First-principles data

Within harmonic transition-state theory on rev-vdW-DF2, the reaction Ir(C2H4)2(acac)* + O* → Ir(C2H4)2* + CH3C(O)2CHC(CH3)O* on Ir(211) (acac: acetylacetonate) (remark: this method missed its lab check on barriers; only an estimate, as no saddle converged) is found to have a log10 k_fwd (s⁻¹ per site, unit coverages) at 200 °C of -7.8, a log10 k_fwd (s⁻¹ per site, unit coverages) at 300 °C of -4.1, a log10 k_fwd (s⁻¹ per site, unit coverages) at 400 °C of -1.4 and a 300 °C reverse rate constant per site at unit coverages, log10(k/s⁻¹) of -13.5.
Within harmonic transition-state theory on rev-vdW-DF2, the reaction MoCl2* → MoCl* + Cl* on Mo(110) precovered with 7.1 Cl per nm² (1.12 nm² cell) (remark: this method missed its lab check on clean surfaces' barriers; the layer rearranges into a higher form than its reference, and a lower one may exist; the saddle has no imaginary mode on a rigid slab) is found to have a log10 of the forward rate coefficient in s⁻¹ at 200 °C of 6.6, a log10 of the forward rate coefficient in s⁻¹ at 300 °C of 7.6, a log10 of the forward rate coefficient in s⁻¹ at 400 °C of 8.3 and a 300 °C reverse rate constant per site at unit coverages, log10(k/s⁻¹) of 7.6.
the H-transfer step from adsorbed CHCHO to the Rh(211) surface, CHCHO* → CHCO* + H* was studied in harmonic transition-state theory on rev-vdW-DF2 (remark: this method missed its lab check on barriers), where its log10 of the forward rate coefficient in s⁻¹ at 200 °C equals 6.1, its log10 of the forward rate coefficient in s⁻¹ at 300 °C equals 7.3, its log10 of the forward rate coefficient in s⁻¹ at 400 °C equals 8.2 and its 300 °C reverse rate constant per site at unit coverages, log10(k/s⁻¹) equals 0.7.
Within harmonic transition-state theory on RPBE//rev-vdW-DF2, *CCN → *C2 + *N on the Co/Si-terminated CoSi(100) facet is found to have a log10 of the forward rate coefficient in s⁻¹ at 200 °C of -4.5, a log10 of the forward rate coefficient in s⁻¹ at 300 °C of -1.6, a log10 of the forward rate coefficient in s⁻¹ at 400 °C of 0.5 and a 300 °C reverse rate constant per site at unit coverages, log10(k/s⁻¹) of 4.0.